DFT results

When CdS (space group P63mc) is calculated with r2SCAN+SOC, the spin-splitting energy ΔE (VB) is 0.00 meV and the conduction-band spin splitting is 0.00 meV.
We ran r2SCAN+SOC on trigonal F₆KTlZn (space group P3̄1c) and found that its spin-splitting energy ΔE (VB) is 0.00 meV, its linear-in-k valence-band spin-splitting parameter is 0.00 eV Å, its conduction-band spin splitting is 0.00 meV and its CB spin-splitting coefficient α is 0.00 eV Å.
When tetragonal ClCs₂HS (space group P4/nmm) is calculated with r2SCAN+SOC, the spin-splitting energy ΔE (VB) is 0.00 meV, the linear-in-k valence-band spin-splitting parameter is 0.00 eV Å, the conduction-band spin splitting is 0.00 meV and the CB spin-splitting coefficient α is 0.00 eV Å.
We ran r2SCAN+SOC on rhombohedral Ag₃CsRb₂Sb₂ (space group R3̄m) and found that its spin-splitting energy ΔE (VB) is 0.00 meV, its linear-in-k valence-band spin-splitting parameter is 0.00 eV Å, its conduction-band spin splitting is 0.00 meV and its CB spin-splitting coefficient α is 0.00 eV Å.
When monoclinic GeLu₂O₅ (space group C2/c) is calculated with r2SCAN+SOC, the spin-splitting energy ΔE (VB) is 0.00 meV, the linear-in-k valence-band spin-splitting parameter is 0.00 eV Å, the conduction-band spin splitting is 0.00 meV and the CB spin-splitting coefficient α is 0.00 eV Å.
We ran r2SCAN+SOC on hexagonal As₂CuK₄Na (space group P6₃/mmc) and found that its spin-splitting energy ΔE (VB) is 0.00 meV, its linear-in-k valence-band spin-splitting parameter is 0.00 eV Å, its conduction-band spin splitting is 0.00 meV and its CB spin-splitting coefficient α is 0.00 eV Å.
We ran r2SCAN+SOC on LiAl(CN2)2 (space group Pbcn) and found that its spin-splitting energy ΔE (VB) is 0.00 meV, its linear-in-k valence-band spin-splitting parameter is 0.00 eV Å, its conduction-band spin splitting is 0.00 meV and its CB spin-splitting coefficient α is 0.00 eV Å.
When NaTl3Nb4O9(PO4)2 (space group Ama2) is calculated with r2SCAN+SOC, the spin-splitting energy ΔE (VB) is 3 meV and the conduction-band spin splitting is 0.00 meV.